Computed values

zinc-blende BeSe (F-43m), Si substituting for Be, 1 in 27 by HSE06 hybrid DFT (remark: doubtful: it includes the strain energy of another functional's geometry) -> energy of substitution 4.52 eV
LaFeAl4 (001) (Pmma), 20.7 Å film by r2SCAN meta-GGA -> work function Φ 3.02 eV
cobalt phosphoselenide (CoPSe) (Pbca) by r2SCAN meta-GGA -> heat of formation -0.49 eV atom⁻¹
Be2GeSiP4 (I-4) by OFR2 -> electron effective mass 0.34 m₀
MgPd5Al4 (110) (P4/mmm), 4.3 Å film by GGA-PBEsol (remark: doubtful) -> near-Fermi-level density of states (DOS, window half-width ≈ 0.2 eV) 0.456 states/eV per atom
TiPdZn2 (110) (F-43m), 10.8 Å film by DFT-LDA -> near-Fermi-level density of states (DOS, window half-width ≈ 0.2 eV) 0.672 states/eV per atom
TiTaNb2N4 (P4mm) by r2SCAN meta-GGA -> cell parameter a 3.059 angstrom, c-axis length 8.924 angstrom, density 9.360 g/cm3, mean nearest-neighbour distance 2.163 angstrom, shortest nearest-neighbor distance 2.144 angstrom
ordered Sc0.2Al0.8N (Cm), substitutional silicon impurity at the nitrogen site (Si_N) (site 4 of 5), 1 in 15 by DD-r2SCANH -> computed energy of the lowest unoccupied state relative to the highest occupied state 1.984 eV, total magnetic moment per cell 1 μ_B, highest spin magnetic moment among all atomic sites 0.281 μ_B
Ni8Cu (I4/mmm), (110) surface, 10.4 Å film by GGA-PBEsol -> near-Fermi-level density of states (DOS, window half-width ≈ 0.2 eV) 1.679 states/eV per atom, spin polarisation in the vicinity of the Fermi level -78.30 %, highest spin magnetic moment among all atomic sites 0.727 μ_B
Pt2NiCu5 (Pbam), neutral copper on the nickel site (Cu_Ni), 32-atom cell, from the pure elements by PET-OMat-S (machine-learned potential) -> formation energy E_f -0.26 eV
Ba2CN2Br2 (C2/m), (010) surface, 4.6 Å film by HSE06 hybrid DFT -> computed direct band gap 4.170 eV
ZnInF6 (11-20) (R-3), 10.5 Å film by r2SCAN meta-GGA -> near-Fermi-level density of states (DOS, window half-width ≈ 0.2 eV) 0.787 states/eV per atom
Y4SnSbSeS (P2/m) by PET-OMat-S (machine-learned potential) -> bulk modulus B 64 GPa
VOF (Pnma) by GGA-PBEsol -> heat of formation -2.45 eV atom⁻¹
Sc12ZnIn3 (P4/mmm), substitutional tin impurity at the indium site (Sn_In) (site 2 of 2), 1 in 6 by r2SCAN+rVV10 -> energy of substitution -0.53 eV
Ge2As2Te5 (P-3m1), substitutional vanadium impurity at the germanium site, 1 in 8 by HSE06 hybrid DFT -> computed largest gap near E_F 0.499 eV, computed energy of the lowest unoccupied state relative to the highest occupied state 0.499 eV, total magnetic moment per cell 3 μ_B, highest spin magnetic moment among all atomic sites 2.747 μ_B
Ag2Cu7 (I4/mmm), (110) surface, 5.8 Å film by DFT-LDA (remark: doubtful: it includes the strain energy of another functional's geometry) -> surface energy σ 1.66 J m⁻²
YRhPdZn (110) (F-43m), 4.5 Å film by HSE06 hybrid DFT -> near-Fermi-level density of states (DOS, window half-width ≈ 0.2 eV) 0.330 states/eV per atom
Pt2Cu (Pnma), (001) surface, 12.2 Å film by r2SCAN meta-GGA -> surface energy σ 1.81 J m⁻²
orthorhombic LuGaO3 (100), 11.0 Å film by r2SCAN+D4 -> ionisation energy 6.50 eV
chalcopyrite MgSnAs2 by HSE06 hybrid DFT -> arithmetic mean of the Voigt and Reuss shear moduli 25.67 GPa, VRH Young's modulus 66.46 GPa, C11 76.47 GPa, C12 42.00 GPa, C13 43.53 GPa, C33 74.86 GPa
Hf2Zr3MoN6 (P31m) by LAK -> near-Fermi-level density of states (DOS, window half-width ≈ 0.4 eV) 0.346 states/eV per atom
AlBN2 (P-4m2), neutral boron vacancy defect (Vac_B), 32-atom cell by mBJ (remark: doubtful: the cell, or its vacuum, may be too small for this result) -> total magnetic moment per cell 1 μ_B, highest spin magnetic moment among all atomic sites 0.389 μ_B
Ti2RuNiGe2 (100) (Pmn21), 5.7 Å film by r2SCAN meta-GGA (remark: doubtful: the cells may differ in a second way, such as a distortion that only some of them made, so their differences needn't come from the stated change) -> work function Φ 4.46 eV
Na3Ba3AsSb2 (P-62m), (10-10) surface, 7.2 Å film by HSE06 hybrid DFT -> surface energy σ 0.61 J m⁻²
HfTi2Si3 (C2) by GGA-PBEsol -> longitudinal sound speed in the polycrystalline material 6.638 km/s, transverse sound velocity v_t of the polycrystalline aggregate 3.879 km/s, Debye temperature from elastic constants 516.0 K
MnCo3Ga4 (110) (P4/mmm), 3.9 Å film by HSE06 hybrid DFT -> computed bandgap 0.00 eV
PbCdSn2TeSe3 (Pmmm) by GGA-PBEsol -> heat of formation -0.42 eV atom⁻¹
TaWS3Se, sheet by HSE06 hybrid DFT -> near-Fermi-level density of states (DOS, window half-width ≈ 0.4 eV) 0.266 states/eV per atom
MgCuP (001) (P4/nmm), 18.3 Å film by LAK -> electron affinity 2.40 eV
SrAg3Ga (100) (I4mm), 4.7 Å film by HSE06 hybrid DFT -> work function Φ 3.33 eV
Hf2TiSSe5 (P3m1), substitutional bromine impurity at the sulfur site (Br_S), 1 in 4 by r2SCAN-L (remark: doubtful: it includes the strain energy of another functional's geometry) -> energy of substitution 0.57 eV